DFT results

Cs3In5Ga4 (space group No. 119) / r2SCAN+rVV10 / volume: 30.5 Å³ per atom
BaY2WTe6 (space group No. 2) / r²SCAN / volume: 36.6 Å³ per atom
Y2ZrCo2 (space group No. 127) / GGA-PBEsol / volume: 19.5 Å³ per atom
Ba3Sn3N4 (space group No. 5) / r²SCAN / volume: 25.5 Å³ per atom
LaBiFe2O6 (space group No. 26) / r²SCAN / volume: 12.1 Å³ per atom
Cu2Mo2O5 (space group Pmma) / r2SCAN+rVV10 / volume: 12.7 Å³ per atom
NaCu2ScF8 (space group No. 124) / r2SCAN+U / volume: 11.4 Å³ per atom
GaMo3O6 (space group No. 148) / r²SCAN / volume: 11.9 Å³ per atom
GdRuO4 (space group No. 29) / r²SCAN / volume: 12.2 Å³ per atom
Fe3CoB3 (space group Cmcm) / r²SCAN / volume: 8.6 Å³ per atom
TiGe3N5 (space group No. 62) / r2SCAN+rVV10 / volume: 14.5 Å³ per atom
Cs4PtAu2 (space group No. 62) / r²SCAN / volume: 42.1 Å³ per atom
MoNi2Si2 (space group No. 72) / r²SCAN / volume: 12.2 Å³ per atom
AuSn5Ge (space group No. 156) / r²SCAN / volume: 29.9 Å³ per atom
Fe2SBr2 (space group No. 7) / r2SCAN+rVV10 / volume: 22.4 Å³ per atom
LaCrGeO5 (space group No. 15) / r²SCAN / volume: 12.5 Å³ per atom